Calculations on a Zn atom (bonded to 4 O; 2.45 Å from the defect) at interstitial H (charge +1; as a hydroxyl; nearest metals Zn at 2.4 Å, Zn at 2.4 Å, In at 2.6 Å, Ga at 2.7 Å and In at 2.9 Å) in amorphous phase of In-Ga-Zn-O with 5:1:6 cation stoichiometry with HSE06 on r2SCAN geometries (remark: such values missed their lab check; a learned potential made the glass) yield a ⁶⁷Zn quadrupolar coupling constant C_Q of -15.5 MHz.
Calculations on a Zn atom (bonded to 4 O at 1.95 to 2.07 Å) (the higher in coupling of 2 such) in non-crystalline In-Zn oxide of metal composition In:Zn = 1:2 (quenched structure 6, no defects) with r2SCAN with semicore states (remark: such values missed their lab check; a learned potential made the glass) yield a ⁶⁷Zn quadrupolar coupling constant C_Q of 15.6 MHz.
Calculations on a Zn atom (bonded to 4 O; 3.62 Å from the defect) at an O vacancy holding two H (charge 0; as two H on metals; the missing O was bonded to 2 Ga and 2 Zn; nearest metals Zn at 1.9 Å, Ga at 2.0 Å, Ga at 2.1 Å, Zn at 2.4 Å and Zn at 3.4 Å) in amorphous phase of In-Ga-Zn-O with 1:3:2 cation stoichiometry with r²SCAN (remark: such values missed their lab check; a learned potential made the glass) yield a ⁶⁷Zn quadrupolar coupling constant C_Q of 24.5 MHz and an EFG asymmetry parameter η of 0.85.
With r2SCAN with semicore states, we obtain for a Zn atom (bonded to 4 O at 2.01 to 2.08 Å) in amorphous In-Zn oxide (In:Zn = 2:1) (defect-free, quenched sample 5) (remark: such values missed their lab check; a learned potential made the glass) a ⁶⁷Zn quadrupolar coupling constant C_Q of 22.0 MHz.
Calculations on a Zn atom (bonded to 4 O; 3.30 Å from the defect) at an O vacancy (charge +2; the missing O was bonded to 2 Ga and 1 Zn; nearest metals Ga at 1.9 Å, Zn at 2.3 Å, Ga at 2.6 Å, Zn at 3.2 Å and Zn at 3.2 Å) in amorphous phase of In-Ga-Zn-O with 1:2:1 cation stoichiometry with HSE06 on r2SCAN geometries (remark: such values missed their lab check; a learned potential made the glass) yield a ⁶⁷Zn quadrupolar coupling constant C_Q of -8.5 MHz.
Calculations on a Zn atom (with a share of the trapped electrons; neighbours O at 1.96, 2.00 and 2.17 Å; nearest metal Zn at 2.57 Å; 1.63 Å from the defect) at an O vacancy (charge 0; the missing O was bonded to 4 Zn; nearest metals Zn at 1.6 Å, Zn at 1.8 Å, Zn at 1.9 Å, Zn at 2.6 Å and Ga at 3.5 Å) in amorphous In-Ga-Zn oxide (In:Ga:Zn = 1:3:6) with r²SCAN (remark: such values missed their lab check; a learned potential made the glass) yield a ⁶⁷Zn quadrupolar coupling constant C_Q of 20.0 MHz and an EFG asymmetry parameter η of 0.79.
Calculations on a Zn atom (bonded to 4 O at 1.93 to 2.08 Å) in non-crystalline Ga-Zn oxide of metal composition Ga:Zn = 1:2 (quenched structure 5, no defects) with LAK on r2SCAN geometries (remark: such values missed their lab check; a learned potential made the glass) yield a ⁶⁷Zn quadrupolar coupling constant C_Q of 26.0 MHz.
With LAK on r2SCAN geometries, we obtain for a Zn atom (neighbours O at 1.92, 1.94 and 2.08 Å; H at 1.59 Å; nearest metal Zn at 2.83 Å; 1.59 Å from the defect) at interstitial H (charge -1; as H on metal; nearest metals Zn at 1.6 Å, Zn at 1.8 Å, Ga at 3.1 Å, Ga at 3.1 Å and Zn at 3.3 Å) in non-crystalline Ga-Zn oxide of metal composition Ga:Zn = 1:1 (remark: such values missed their lab check; a learned potential made the glass; usually not the lowest form at this charge; the sign means little, as η is near 1) a ⁶⁷Zn quadrupolar coupling constant C_Q of 18.8 MHz and an EFG asymmetry parameter η of 0.90.
With r²SCAN, we obtain for a Zn atom (bonded to 4 O; 3.70 Å from the defect) at an O vacancy holding one H (charge -1; as H on metal; the missing O was bonded to 2 In, 1 Ga and 1 Zn; nearest metals In at 1.7 Å, Ga at 1.8 Å, Zn at 2.3 Å, In at 2.5 Å and Zn at 3.8 Å) in amorphous phase of In-Ga-Zn-O with 4:1:1 cation stoichiometry (remark: such values missed their lab check; a learned potential made the glass; metals trap two of the electrons, and in HSE06 such forms are almost never as stable as charge +1) a ⁶⁷Zn quadrupolar coupling constant C_Q of 19.7 MHz and an EFG asymmetry parameter η of 0.47.
Calculations on a Zn atom (bonded to 4 O; 2.58 Å from the defect) at interstitial H (charge +1; as a hydroxyl; nearest metals Zn at 2.3 Å, Zn at 2.4 Å, Zn at 2.6 Å, Zn at 2.7 Å and Zn at 2.8 Å) in amorphous In-Zn oxide (In:Zn = 1:5) with HSE06 on r2SCAN geometries (remark: such values missed their lab check; a learned potential made the glass; includes a lasting rearrangement of the glass) yield a ⁶⁷Zn quadrupolar coupling constant C_Q of 18.9 MHz.
Calculations on a Zn atom (neighbours O at 1.86, 1.93 and 1.96 Å; nearest metal In at 2.98 Å; 3.28 Å from the defect) at interstitial H (charge +1; as a hydroxyl; nearest metals Ga at 2.4 Å, Zn at 2.6 Å, In at 2.7 Å, Ga at 3.2 Å and Zn at 3.3 Å) in low-density a-InGaZnO₄ (ρ = 4.75 g/cm³) with LAK on r2SCAN geometries (remark: such values missed their lab check; a learned potential made the glass; includes a lasting rearrangement of the glass) yield a ⁶⁷Zn quadrupolar coupling constant C_Q of 47.7 MHz and an EFG asymmetry parameter η of 0.49.
Calculations on a Zn atom (bonded to 4 O; 3.29 Å from the defect) at an O vacancy holding one H (charge +1; as H on metal; the missing O was bonded to 1 In, 2 Ga and 1 Zn; nearest metals Ga at 1.8 Å, In at 2.0 Å, Ga at 2.6 Å, Zn at 3.1 Å and Ga at 3.2 Å) in amorphous In-Ga-Zn oxide (In:Ga:Zn = 3:2:1) with HSE06 on r2SCAN geometries (remark: such values missed their lab check; a learned potential made the glass) yield a ⁶⁷Zn quadrupolar coupling constant C_Q of 26.8 MHz.